First-principles data

According to scalar-relativistic LDA, an isolated neutral Na–Cu atom pair (lowest electronic state found, head-on collision, vs. center-of-mass energy) (remark: not checked against measurements) has a distance of closest approach (at 1000 eV) of 0.4254 Å and a distance of closest approach (at 3000 eV) of 0.281 Å.
According to scalar-relativistic MP2, an isolated neutral Cl–Y atom pair (lowest electronic state found, head-on collision, vs. center-of-mass energy) (remark: not checked against measurements; less sure, as one determinant describes the pair poorly) has a distance of closest approach (at 100 eV) of 1.057 Å.
According to scalar-relativistic Hartree-Fock, an isolated neutral As–Te atom pair (lowest electronic state found, head-on collision, vs. center-of-mass energy) (remark: not checked against measurements) has a distance of closest approach (at 1000 eV) of 0.667 Å and a distance of closest approach (at 3000 eV) of 0.4705 Å.
At the scalar-relativistic LDA level, an isolated neutral Sc–I atom pair (lowest electronic state found, head-on collision, vs. center-of-mass energy) (remark: not checked against measurements) shows a distance of closest approach (at 1000 eV) of 0.609 Å and a distance of closest approach (at 3000 eV) of 0.4216 Å.
At the scalar-relativistic Hartree-Fock level, an isolated neutral Cl–Ir atom pair (lowest electronic state found, head-on collision, vs. center-of-mass energy) (remark: not checked against measurements) shows a distance of closest approach (at 300 eV) of 0.836 Å, a distance of closest approach (at 1000 eV) of 0.599 Å and a distance of closest approach (at 3000 eV) of 0.4232 Å.
According to scalar-relativistic r²SCAN, an isolated pair of neutral Sc and Au atoms (lowest electronic state found, head-on collision, by centre-of-mass energy) (remark: not checked against measurements) has a distance of closest approach (at 1000 eV) of 0.637 Å and a distance of closest approach (at 3000 eV) of 0.4522 Å.
At the scalar-relativistic PBE0 level, an isolated neutral N–Cs atom pair (lowest electronic state found, head-on collision, vs. center-of-mass energy) (remark: not checked against measurements) shows a distance of closest approach (at 1 eV) of 1.745 Å, a distance of closest approach (at 3 eV) of 1.571 Å, a distance of closest approach (at 10 eV) of 1.368 Å, a distance of closest approach (at 30 eV) of 1.164 Å, a distance of closest approach (at 100 eV) of 0.922 Å and a distance of closest approach (at 300 eV) of 0.682 Å.
At the scalar-relativistic LDA level, an isolated neutral Pd–Bi atom pair (lowest electronic state found, head-on collision, vs. center-of-mass energy) (remark: not checked against measurements; lacks spin-orbit coupling, which matters here) shows a distance of closest approach (at 1 eV) of 1.944 Å, a distance of closest approach (at 3 eV) of 1.872 Å, a distance of closest approach (at 10 eV) of 1.722 Å, a distance of closest approach (at 30 eV) of 1.525 Å and a distance of closest approach (at 100 eV) of 1.266 Å.
At the scalar-relativistic PBE0 level, an isolated neutral La–W atom pair (lowest electronic state found, head-on collision, vs. center-of-mass energy) (remark: not checked against measurements) shows a distance of closest approach (at 1000 eV) of 0.757 Å and a distance of closest approach (at 3000 eV) of 0.560 Å.
According to scalar-relativistic r²SCAN, an isolated neutral Ti–Sb atom pair (lowest electronic state found, head-on collision, vs. center-of-mass energy) (remark: not checked against measurements) has a distance of closest approach (at 300 eV) of 0.855 Å, a distance of closest approach (at 1000 eV) of 0.609 Å and a distance of closest approach (at 3000 eV) of 0.4228 Å.
At the scalar-relativistic Hartree-Fock level, an isolated pair of neutral Na and P atoms (lowest electronic state found, head-on collision, by centre-of-mass energy) (remark: not checked against measurements) shows a distance of closest approach (at 1000 eV) of 0.3635 Å and a distance of closest approach (at 3000 eV) of 0.2234 Å.
According to scalar-relativistic r²SCAN, an isolated neutral F–Nb atom pair (lowest electronic state found, head-on collision, vs. center-of-mass energy) (remark: not checked against measurements) has a distance of closest approach (at 1000 eV) of 0.452 Å and a distance of closest approach (at 3000 eV) of 0.2956 Å.
According to scalar-relativistic CCSD(T), an isolated neutral S–Ag atom pair (lowest electronic state found, head-on collision, vs. center-of-mass energy) (remark: not checked against measurements) has a distance of closest approach (at 1 eV) of 1.762 Å, a distance of closest approach (at 3 eV) of 1.671 Å, a distance of closest approach (at 10 eV) of 1.494 Å, a distance of closest approach (at 30 eV) of 1.272 Å, a distance of closest approach (at 100 eV) of 1.012 Å and a distance of closest approach (at 300 eV) of 0.794 Å.
According to scalar-relativistic Hartree-Fock, an isolated neutral Mo–Re atom pair (lowest electronic state found, head-on collision, vs. center-of-mass energy) (remark: not checked against measurements; lacks spin-orbit coupling, which matters here) has a distance of closest approach (at 10 eV) of 1.671 Å, a distance of closest approach (at 30 eV) of 1.413 Å and a distance of closest approach (at 100 eV) of 1.164 Å.
At the scalar-relativistic Hartree-Fock level, an isolated neutral S–Ga atom pair (lowest electronic state found, head-on collision, vs. center-of-mass energy) (remark: not checked against measurements) shows a distance of closest approach (at 1 eV) of 1.667 Å, a distance of closest approach (at 3 eV) of 1.588 Å, a distance of closest approach (at 10 eV) of 1.426 Å, a distance of closest approach (at 30 eV) of 1.210 Å, a distance of closest approach (at 100 eV) of 0.928 Å and a distance of closest approach (at 300 eV) of 0.703 Å.
At the scalar-relativistic PBE0 level, an isolated neutral Si–Pb atom pair (lowest electronic state found, head-on collision, vs. center-of-mass energy) (remark: not checked against measurements) shows a distance of closest approach (at 300 eV) of 0.835 Å, a distance of closest approach (at 1000 eV) of 0.591 Å and a distance of closest approach (at 3000 eV) of 0.4113 Å.
According to scalar-relativistic ωB97M-V, an isolated neutral Mn–Ta atom pair (lowest electronic state found, head-on collision, vs. center-of-mass energy) (remark: not checked against measurements) has a distance of closest approach (at 300 eV) of 0.835 Å, a distance of closest approach (at 1000 eV) of 0.631 Å and a distance of closest approach (at 3000 eV) of 0.4564 Å.
According to scalar-relativistic MP2, an isolated neutral Cr–Zn atom pair (lowest electronic state found, head-on collision, vs. center-of-mass energy) (remark: not checked against measurements) has a distance of closest approach (at 3000 eV) of 0.370 Å.
At the scalar-relativistic CCSD(T) level, an isolated neutral Ni–Sn atom pair (lowest electronic state found, head-on collision, vs. center-of-mass energy) (remark: not checked against measurements; a point of its curve is missing) shows a distance of closest approach (at 30 eV) of 1.352 Å.
At the scalar-relativistic CCSD(T) level, an isolated pair of neutral B and Co atoms (lowest electronic state found, head-on collision, by centre-of-mass energy) (remark: not checked against measurements) shows a distance of closest approach (at 1000 eV) of 0.3148 Å and a distance of closest approach (at 3000 eV) of 0.1939 Å.
At the scalar-relativistic r²SCAN level, an isolated neutral Br–Re atom pair (lowest electronic state found, head-on collision, vs. center-of-mass energy) (remark: not checked against measurements) shows a distance of closest approach (at 300 eV) of 0.923 Å, a distance of closest approach (at 1000 eV) of 0.682 Å and a distance of closest approach (at 3000 eV) of 0.505 Å.
At the scalar-relativistic CCSD(T) level, an isolated pair of neutral Fe and Pt atoms (lowest electronic state found, head-on collision, by centre-of-mass energy) (remark: not checked against measurements; lacks spin-orbit coupling, which matters here) shows a distance of closest approach (at 30 eV) of 1.324 Å and a distance of closest approach (at 100 eV) of 1.077 Å.
At the scalar-relativistic Hartree-Fock level, an isolated neutral Zr–Cd atom pair (lowest electronic state found, head-on collision, vs. center-of-mass energy) (remark: not checked against measurements) shows a distance of closest approach (at 1000 eV) of 0.692 Å and a distance of closest approach (at 3000 eV) of 0.488 Å.
According to scalar-relativistic ωB97M-V, an isolated neutral Li–Cl atom pair (lowest electronic state found, head-on collision, vs. center-of-mass energy) (remark: not checked against measurements) has a distance of closest approach (at 1000 eV) of 0.2298 Å and a distance of closest approach (at 3000 eV) of 0.120 Å.
According to scalar-relativistic CCSD(T), an isolated neutral Ti–W atom pair (lowest electronic state found, head-on collision, vs. center-of-mass energy) (remark: not checked against measurements; lacks spin-orbit coupling, which matters here; less sure, as one determinant describes the pair poorly) has a distance of closest approach (at 1 eV) of 1.624 Å and a distance of closest approach (at 3 eV) of 1.560 Å.
At the scalar-relativistic CCSD(T) level, an isolated neutral Ca–Te atom pair (lowest electronic state found, head-on collision, vs. center-of-mass energy) (remark: not checked against measurements) shows a distance of closest approach (at 1000 eV) of 0.607 Å and a distance of closest approach (at 3000 eV) of 0.415 Å.
At the scalar-relativistic MP2 level, an isolated neutral Ru–In atom pair (lowest electronic state found, head-on collision, vs. center-of-mass energy) (remark: not checked against measurements) shows a distance of closest approach (at 1 eV) of 1.976 Å, a distance of closest approach (at 3 eV) of 1.867 Å, a distance of closest approach (at 100 eV) of 1.199 Å and a distance of closest approach (at 300 eV) of 0.942 Å.
According to scalar-relativistic CCSD(T), an isolated neutral P–Br atom pair (lowest electronic state found, head-on collision, vs. center-of-mass energy) (remark: not checked against measurements) has a distance of closest approach (at 1 eV) of 1.711 Å, a distance of closest approach (at 3 eV) of 1.638 Å, a distance of closest approach (at 10 eV) of 1.484 Å, a distance of closest approach (at 30 eV) of 1.280 Å, a distance of closest approach (at 100 eV) of 1.001 Å and a distance of closest approach (at 300 eV) of 0.736 Å.
At the scalar-relativistic MP2 level, an isolated neutral Br–Hg atom pair (lowest electronic state found, head-on collision, vs. center-of-mass energy) (remark: not checked against measurements) shows a distance of closest approach (at 1 eV) of 2.058 Å, a distance of closest approach (at 3 eV) of 1.922 Å, a distance of closest approach (at 10 eV) of 1.707 Å, a distance of closest approach (at 30 eV) of 1.468 Å, a distance of closest approach (at 100 eV) of 1.191 Å and a distance of closest approach (at 300 eV) of 0.951 Å.
According to scalar-relativistic MP2, an isolated neutral He–Se atom pair (lowest electronic state found, head-on collision, vs. center-of-mass energy) (remark: not checked against measurements) has a distance of closest approach (at 1000 eV) of 0.2336 Å and a distance of closest approach (at 3000 eV) of 0.1336 Å.
At the scalar-relativistic CCSD(T) level, an isolated neutral Sc–Cs atom pair (lowest electronic state found, head-on collision, vs. center-of-mass energy) (remark: not checked against measurements) shows a distance of closest approach (at 1000 eV) of 0.614 Å and a distance of closest approach (at 3000 eV) of 0.427 Å.
At the scalar-relativistic Hartree-Fock level, an isolated neutral B–Tc atom pair (lowest electronic state found, head-on collision, vs. center-of-mass energy) (remark: not checked against measurements) shows a distance of closest approach (at 3000 eV) of 0.2387 Å.